Relaxed structures from a DFT study of Pt(PF3)3 adsorbed on Pt(111)

They can include metastable forms and reference structures, such as a clean host or a free molecule. Learned potentials proposed many of the starting structures, and made any amorphous part.

A slab (F9P3Pt101), relaxed in rev-vdW-DF2 with the first 50 atoms held:
113
Lattice="13.9799 0 0 -6.99 12.107 0 0 0 25" pbc="T T F"
Pt 0 0 6
Pt 2.796 0 6
Pt 5.592 0 6
Pt 8.388 0 6
Pt 11.184 0 6
Pt -1.398 2.421 6
Pt 1.398 2.421 6
Pt 4.194 2.421 6
Pt 6.99 2.421 6
Pt 9.786 2.421 6
Pt -2.796 4.843 6
Pt 0 4.843 6
Pt 2.796 4.843 6
Pt 5.592 4.843 6
Pt 8.388 4.843 6
Pt -4.194 7.264 6
Pt -1.398 7.264 6
Pt 1.398 7.264 6
Pt 4.194 7.264 6
Pt 6.99 7.264 6
Pt -5.592 9.686 6
Pt -2.796 9.686 6
Pt 0 9.686 6
Pt 2.796 9.686 6
Pt 5.592 9.686 6
Pt 0 1.614 8.283
Pt 2.796 1.614 8.283
Pt 5.592 1.614 8.283
Pt 8.388 1.614 8.283
Pt 11.184 1.614 8.283
Pt -1.398 4.036 8.283
Pt 1.398 4.036 8.283
Pt 4.194 4.036 8.283
Pt 6.99 4.036 8.283
Pt 9.786 4.036 8.283
Pt -2.796 6.457 8.283
Pt 0 6.457 8.283
Pt 2.796 6.457 8.283
Pt 5.592 6.457 8.283
Pt 8.388 6.457 8.283
Pt -4.194 8.878 8.283
Pt -1.398 8.878 8.283
Pt 1.398 8.878 8.283
Pt 4.194 8.878 8.283
Pt 6.99 8.878 8.283
Pt -5.592 11.3 8.283
Pt -2.796 11.3 8.283
Pt 0 11.3 8.283
Pt 2.796 11.3 8.283
Pt 5.592 11.3 8.283
Pt 1.403 0.804 10.539
Pt 4.2 0.808 10.538
Pt 6.99 0.818 10.533
Pt 9.781 0.807 10.53
Pt 12.584 0.803 10.538
Pt 0.005 3.229 10.538
Pt 2.799 3.23 10.539
Pt 11.187 3.227 10.538
Pt -1.4 5.654 10.53
Pt 1.4 5.657 10.534
Pt -2.805 8.066 10.533
Pt 0.001 8.075 10.538
Pt 2.807 8.065 10.54
Pt -4.192 10.487 10.538
Pt -1.395 10.491 10.539
Pt 1.395 10.49 10.538
Pt 4.189 10.488 10.534
Pt 6.991 10.489 10.539
Pt 5.596 3.248 10.563
Pt 8.39 3.25 10.582
Pt 4.213 5.647 10.551
Pt 7.021 5.632 10.645
Pt 9.769 5.637 10.583
Pt 5.604 8.057 10.551
Pt 8.374 8.058 10.563
Pt 0.005 0.006 12.836
Pt 2.796 0 12.835
Pt -1.387 2.416 12.832
Pt 1.395 2.415 12.836
Pt 4.18 2.397 12.834
Pt 6.97 2.377 12.828
Pt 9.807 2.373 12.815
Pt -2.743 4.849 12.815
Pt 0.006 4.842 12.83
Pt 2.757 4.838 12.824
Pt -4.165 7.304 12.828
Pt -1.391 7.273 12.832
Pt 1.379 7.272 12.837
Pt 4.134 7.299 12.837
Pt -5.577 9.711 12.834
Pt -2.784 9.698 12.836
Pt -0.003 9.688 12.841
Pt 2.78 9.699 12.837
Pt 5.577 9.722 12.824
Pt -1.402 12.091 12.836
Pt 1.394 12.097 12.832
Pt 4.198 12.103 12.83
Pt 5.532 4.798 12.896
Pt 6.999 7.339 12.896
Pt 8.406 4.832 13.069
Pt 5.696 6.397 14.96
P 8.772 4.623 15.186
F 10.053 3.882 15.707
F 7.717 3.853 16.059
F 8.915 5.922 16.057
F 4.724 3.518 16.209
F 2.968 5.143 16.204
F 7.707 8.673 16.215
F 5.425 9.39 16.196
P 4.532 5.07 16.282
P 6.264 8.069 16.282
F 4.698 5.25 17.835
F 6.181 7.839 17.834

A slab (F9P3Pt101), relaxed in rev-vdW-DF2 with the first 50 atoms held:
113
Lattice="13.9799 0 0 -6.99 12.107 0 0 0 25" pbc="T T F"
Pt 0 0 6
Pt 2.796 0 6
Pt 5.592 0 6
Pt 8.388 0 6
Pt 11.184 0 6
Pt -1.398 2.421 6
Pt 1.398 2.421 6
Pt 4.194 2.421 6
Pt 6.99 2.421 6
Pt 9.786 2.421 6
Pt -2.796 4.843 6
Pt 0 4.843 6
Pt 2.796 4.843 6
Pt 5.592 4.843 6
Pt 8.388 4.843 6
Pt -4.194 7.264 6
Pt -1.398 7.264 6
Pt 1.398 7.264 6
Pt 4.194 7.264 6
Pt 6.99 7.264 6
Pt -5.592 9.686 6
Pt -2.796 9.686 6
Pt 0 9.686 6
Pt 2.796 9.686 6
Pt 5.592 9.686 6
Pt 0 1.614 8.283
Pt 2.796 1.614 8.283
Pt 5.592 1.614 8.283
Pt 8.388 1.614 8.283
Pt 11.184 1.614 8.283
Pt -1.398 4.036 8.283
Pt 1.398 4.036 8.283
Pt 4.194 4.036 8.283
Pt 6.99 4.036 8.283
Pt 9.786 4.036 8.283
Pt -2.796 6.457 8.283
Pt 0 6.457 8.283
Pt 2.796 6.457 8.283
Pt 5.592 6.457 8.283
Pt 8.388 6.457 8.283
Pt -4.194 8.878 8.283
Pt -1.398 8.878 8.283
Pt 1.398 8.878 8.283
Pt 4.194 8.878 8.283
Pt 6.99 8.878 8.283
Pt -5.592 11.3 8.283
Pt -2.796 11.3 8.283
Pt 0 11.3 8.283
Pt 2.796 11.3 8.283
Pt 5.592 11.3 8.283
Pt 1.404 0.804 10.541
Pt 4.199 0.804 10.541
Pt 6.996 0.804 10.541
Pt 12.588 0.803 10.541
Pt 0.007 3.225 10.541
Pt 2.802 3.229 10.54
Pt 5.597 3.227 10.541
Pt 1.398 5.649 10.538
Pt 4.205 5.649 10.538
Pt -2.791 8.068 10.541
Pt 0.005 8.063 10.537
Pt 2.801 8.068 10.543
Pt 5.598 8.062 10.538
Pt 8.392 8.068 10.541
Pt -4.189 10.49 10.541
Pt -1.389 10.488 10.541
Pt 1.408 10.492 10.537
Pt 4.195 10.493 10.538
Pt 6.992 10.487 10.54
Pt 9.793 0.829 10.562
Pt 8.397 3.227 10.563
Pt 11.188 3.226 10.562
Pt -1.413 5.633 10.562
Pt 7.017 5.634 10.563
Pt 9.792 5.643 10.563
Pt -1.374 2.408 12.835
Pt 1.412 2.414 12.835
Pt 4.197 2.413 12.835
Pt 6.984 2.409 12.83
Pt 0.035 4.843 12.834
Pt 2.804 4.84 12.833
Pt 5.572 4.846 12.835
Pt -4.186 7.276 12.83
Pt -1.371 7.277 12.83
Pt 1.413 7.264 12.84
Pt 4.194 7.264 12.841
Pt 6.978 7.28 12.836
Pt -5.583 9.687 12.835
Pt -2.787 9.687 12.834
Pt 0.01 9.68 12.834
Pt 2.804 9.672 12.84
Pt 5.599 9.68 12.833
Pt -6.976 12.098 12.835
Pt -4.185 12.102 12.837
Pt -1.395 12.099 12.834
Pt 1.401 12.077 12.83
Pt 4.211 12.076 12.834
Pt 9.795 2.354 12.881
Pt -2.733 4.868 12.881
Pt 8.34 4.871 12.879
Pt 9.793 4.031 14.996
F 7.786 1.49 15.987
F 11.789 1.483 15.99
F -0.985 3.577 15.996
F 6.588 3.589 15.992
F -2.975 7.033 15.988
F 8.588 7.036 15.988
P 8.049 3.031 16.083
P 11.532 3.025 16.085
P 9.795 6.042 16.082
F 8.213 3.121 17.648
F 9.795 5.856 17.648
F 11.366 3.115 17.651

A slab (F9P3Pt101), relaxed in rev-vdW-DF2 with the first 50 atoms held:
113
Lattice="13.9799 0 0 -6.99 12.107 0 0 0 25" pbc="T T F"
Pt 0 0 6
Pt 2.796 0 6
Pt 5.592 0 6
Pt 8.388 0 6
Pt 11.184 0 6
Pt -1.398 2.421 6
Pt 1.398 2.421 6
Pt 4.194 2.421 6
Pt 6.99 2.421 6
Pt 9.786 2.421 6
Pt -2.796 4.843 6
Pt 0 4.843 6
Pt 2.796 4.843 6
Pt 5.592 4.843 6
Pt 8.388 4.843 6
Pt -4.194 7.264 6
Pt -1.398 7.264 6
Pt 1.398 7.264 6
Pt 4.194 7.264 6
Pt 6.99 7.264 6
Pt -5.592 9.686 6
Pt -2.796 9.686 6
Pt 0 9.686 6
Pt 2.796 9.686 6
Pt 5.592 9.686 6
Pt 0 1.614 8.283
Pt 2.796 1.614 8.283
Pt 5.592 1.614 8.283
Pt 8.388 1.614 8.283
Pt 11.184 1.614 8.283
Pt -1.398 4.036 8.283
Pt 1.398 4.036 8.283
Pt 4.194 4.036 8.283
Pt 6.99 4.036 8.283
Pt 9.786 4.036 8.283
Pt -2.796 6.457 8.283
Pt 0 6.457 8.283
Pt 2.796 6.457 8.283
Pt 5.592 6.457 8.283
Pt 8.388 6.457 8.283
Pt -4.194 8.878 8.283
Pt -1.398 8.878 8.283
Pt 1.398 8.878 8.283
Pt 4.194 8.878 8.283
Pt 6.99 8.878 8.283
Pt -5.592 11.3 8.283
Pt -2.796 11.3 8.283
Pt 0 11.3 8.283
Pt 2.796 11.3 8.283
Pt 5.592 11.3 8.283
Pt 1.405 0.808 10.539
Pt 4.2 0.804 10.538
Pt 12.589 0.802 10.539
Pt 0.002 3.228 10.536
Pt 2.807 3.228 10.535
Pt -1.391 5.641 10.535
Pt 1.404 5.646 10.542
Pt 4.199 5.641 10.535
Pt 6.996 5.646 10.538
Pt 9.791 5.646 10.538
Pt -2.786 8.066 10.54
Pt 0.011 8.07 10.535
Pt 2.797 8.07 10.536
Pt 5.594 8.065 10.539
Pt 8.394 8.068 10.54
Pt -4.188 10.489 10.54
Pt -1.392 10.491 10.538
Pt 4.202 10.489 10.539
Pt 6.998 10.488 10.54
Pt 7.004 0.807 10.577
Pt 9.789 0.805 10.577
Pt 5.621 3.212 10.557
Pt 8.395 3.217 10.577
Pt 11.167 3.21 10.559
Pt 1.405 10.517 10.559
Pt -1.353 2.42 12.825
Pt 1.409 2.417 12.832
Pt 4.17 2.422 12.827
Pt 0.018 4.842 12.84
Pt 2.797 4.842 12.841
Pt -2.765 4.861 12.82
Pt 5.579 4.864 12.826
Pt 8.398 4.86 12.826
Pt 1.408 7.249 12.84
Pt -4.183 7.267 12.833
Pt -1.385 7.257 12.833
Pt 4.203 7.257 12.832
Pt 7.001 7.267 12.834
Pt 0 9.65 12.82
Pt 2.82 9.648 12.825
Pt -5.581 9.679 12.837
Pt -2.793 9.676 12.833
Pt 5.61 9.675 12.834
Pt -6.971 12.097 12.834
Pt -4.191 12.097 12.834
Pt -1.408 12.091 12.826
Pt 4.227 12.088 12.83
Pt 6.931 2.456 12.897
Pt 9.864 2.453 12.905
Pt 1.41 12.025 12.906
Pt 8.387 1.617 15.055
F 11.625 2.019 15.907
F 5.182 2.124 15.938
F 10.462 4.138 15.902
F 6.415 4.198 15.931
F 0.179 10.689 15.893
F 2.595 10.696 15.921
P 10.171 2.599 16.016
P 6.656 2.651 16.049
P 1.383 11.689 16.019
F 10.056 2.54 17.591
F 6.774 2.586 17.622
F 1.363 11.819 17.593

A slab (F9P3Pt101), relaxed in rev-vdW-DF2 with the first 50 atoms held:
113
Lattice="13.9799 0 0 -6.99 12.107 0 0 0 25" pbc="T T F"
Pt 0 0 6
Pt 2.796 0 6
Pt 5.592 0 6
Pt 8.388 0 6
Pt 11.184 0 6
Pt -1.398 2.421 6
Pt 1.398 2.421 6
Pt 4.194 2.421 6
Pt 6.99 2.421 6
Pt 9.786 2.421 6
Pt -2.796 4.843 6
Pt 0 4.843 6
Pt 2.796 4.843 6
Pt 5.592 4.843 6
Pt 8.388 4.843 6
Pt -4.194 7.264 6
Pt -1.398 7.264 6
Pt 1.398 7.264 6
Pt 4.194 7.264 6
Pt 6.99 7.264 6
Pt -5.592 9.686 6
Pt -2.796 9.686 6
Pt 0 9.686 6
Pt 2.796 9.686 6
Pt 5.592 9.686 6
Pt 0 1.614 8.283
Pt 2.796 1.614 8.283
Pt 5.592 1.614 8.283
Pt 8.388 1.614 8.283
Pt 11.184 1.614 8.283
Pt -1.398 4.036 8.283
Pt 1.398 4.036 8.283
Pt 4.194 4.036 8.283
Pt 6.99 4.036 8.283
Pt 9.786 4.036 8.283
Pt -2.796 6.457 8.283
Pt 0 6.457 8.283
Pt 2.796 6.457 8.283
Pt 5.592 6.457 8.283
Pt 8.388 6.457 8.283
Pt -4.194 8.878 8.283
Pt -1.398 8.878 8.283
Pt 1.398 8.878 8.283
Pt 4.194 8.878 8.283
Pt 6.99 8.878 8.283
Pt -5.592 11.3 8.283
Pt -2.796 11.3 8.283
Pt 0 11.3 8.283
Pt 2.796 11.3 8.283
Pt 5.592 11.3 8.283
Pt 1.403 0.805 10.541
Pt 9.793 0.803 10.541
Pt 12.588 0.808 10.54
Pt 0.01 3.228 10.537
Pt 11.184 3.227 10.538
Pt -1.393 5.647 10.542
Pt 1.404 5.641 10.537
Pt 4.199 5.646 10.541
Pt 6.996 5.646 10.541
Pt 9.791 5.641 10.537
Pt -2.786 8.071 10.537
Pt 0.001 8.071 10.538
Pt 2.798 8.065 10.54
Pt 5.598 8.068 10.541
Pt 8.397 8.066 10.541
Pt -4.188 10.49 10.541
Pt 1.405 10.488 10.541
Pt 4.2 10.489 10.541
Pt 6.995 10.49 10.541
Pt 4.204 0.805 10.562
Pt 6.994 0.804 10.562
Pt 2.823 3.213 10.562
Pt 5.598 3.221 10.562
Pt 8.372 3.211 10.562
Pt -1.391 10.514 10.562
Pt -1.39 2.418 12.833
Pt 1.378 2.424 12.835
Pt 9.821 2.421 12.833
Pt -2.781 4.842 12.839
Pt -0.001 4.843 12.84
Pt 2.783 4.858 12.834
Pt 5.601 4.853 12.83
Pt 8.415 4.854 12.83
Pt -4.184 7.258 12.833
Pt -1.39 7.251 12.839
Pt 1.405 7.258 12.833
Pt 4.203 7.264 12.834
Pt 6.999 7.265 12.833
Pt -5.588 9.678 12.833
Pt -2.793 9.656 12.83
Pt 0.018 9.654 12.834
Pt 2.811 9.676 12.835
Pt 5.602 9.68 12.837
Pt -6.986 12.099 12.835
Pt -4.2 12.095 12.831
Pt 1.424 12.091 12.832
Pt 4.209 12.098 12.834
Pt 4.146 2.45 12.877
Pt 7.053 2.445 12.881
Pt -1.389 12.04 12.881
Pt 5.595 1.612 14.997
F 8.793 1.094 15.983
F 2.385 1.223 15.993
F 4.414 4.636 15.976
F 6.831 4.604 15.987
F 0.535 11.146 16.018
F -3.451 11.206 15.986
P 3.835 0.635 16.08
P 7.314 0.589 16.096
P 5.609 3.628 16.076
F 4.004 0.721 17.646
F 5.6 3.444 17.642
F 7.164 0.705 17.661

A slab (F9P3Pt101), relaxed in rev-vdW-DF2 with the first 50 atoms held:
113
Lattice="13.9799 0 0 -6.99 12.107 0 0 0 25" pbc="T T F"
Pt 0 0 6
Pt 2.796 0 6
Pt 5.592 0 6
Pt 8.388 0 6
Pt 11.184 0 6
Pt -1.398 2.421 6
Pt 1.398 2.421 6
Pt 4.194 2.421 6
Pt 6.99 2.421 6
Pt 9.786 2.421 6
Pt -2.796 4.843 6
Pt 0 4.843 6
Pt 2.796 4.843 6
Pt 5.592 4.843 6
Pt 8.388 4.843 6
Pt -4.194 7.264 6
Pt -1.398 7.264 6
Pt 1.398 7.264 6
Pt 4.194 7.264 6
Pt 6.99 7.264 6
Pt -5.592 9.686 6
Pt -2.796 9.686 6
Pt 0 9.686 6
Pt 2.796 9.686 6
Pt 5.592 9.686 6
Pt 0 1.614 8.283
Pt 2.796 1.614 8.283
Pt 5.592 1.614 8.283
Pt 8.388 1.614 8.283
Pt 11.184 1.614 8.283
Pt -1.398 4.036 8.283
Pt 1.398 4.036 8.283
Pt 4.194 4.036 8.283
Pt 6.99 4.036 8.283
Pt 9.786 4.036 8.283
Pt -2.796 6.457 8.283
Pt 0 6.457 8.283
Pt 2.796 6.457 8.283
Pt 5.592 6.457 8.283
Pt 8.388 6.457 8.283
Pt -4.194 8.878 8.283
Pt -1.398 8.878 8.283
Pt 1.398 8.878 8.283
Pt 4.194 8.878 8.283
Pt 6.99 8.878 8.283
Pt -5.592 11.3 8.283
Pt -2.796 11.3 8.283
Pt 0 11.3 8.283
Pt 2.796 11.3 8.283
Pt 5.592 11.3 8.283
Pt 4.209 0.794 10.526
Pt 7.011 0.804 10.535
Pt 9.807 0.793 10.53
Pt 0.013 3.216 10.532
Pt 2.803 3.209 10.532
Pt 5.604 3.22 10.521
Pt 8.39 3.23 10.534
Pt 11.188 3.217 10.522
Pt -1.389 5.644 10.536
Pt 1.405 5.644 10.535
Pt 4.201 5.648 10.53
Pt 9.79 5.641 10.533
Pt -2.789 8.061 10.536
Pt 0.012 8.07 10.535
Pt 2.813 8.067 10.533
Pt -4.174 10.476 10.523
Pt -1.372 10.491 10.531
Pt 1.423 10.486 10.538
Pt 1.385 0.774 10.596
Pt 12.606 0.78 10.579
Pt 6.999 5.678 10.583
Pt 5.626 8.069 10.603
Pt 8.368 8.051 10.597
Pt 4.224 10.468 10.556
Pt 6.996 10.513 10.643
Pt 2.888 0.009 12.827
Pt 1.435 2.429 12.824
Pt 4.215 2.389 12.827
Pt 7.014 2.396 12.834
Pt 9.794 2.398 12.828
Pt 12.561 2.453 12.782
Pt -2.776 4.835 12.83
Pt 0.018 4.83 12.829
Pt 2.8 4.822 12.824
Pt 5.573 4.759 12.777
Pt 8.426 4.795 12.832
Pt -4.12 7.215 12.826
Pt -1.349 7.244 12.838
Pt 1.405 7.246 12.833
Pt 4.147 7.235 12.83
Pt -5.377 9.697 12.76
Pt -2.684 9.669 12.836
Pt 0.038 9.67 12.838
Pt 2.789 9.669 12.849
Pt -1.34 12.096 12.838
Pt 1.41 12.093 12.84
Pt 4.158 12.093 12.834
Pt 5.543 9.661 12.909
Pt 0.002 -0.001 13.128
Pt 6.958 7.166 13.098
Pt 7.263 9.383 14.93
P -0.285 0.499 15.218
P 6.635 6.92 15.279
F 6.031 5.452 15.484
F -0.762 1.947 15.606
F 5.642 11.826 16.073
F 0.939 0.442 16.197
F 5.51 7.581 16.186
F 7.808 6.669 16.304
F -4.017 8.336 16.332
F -4.084 10.695 16.266
P -5.079 9.488 16.361
F -5.372 9.521 17.904
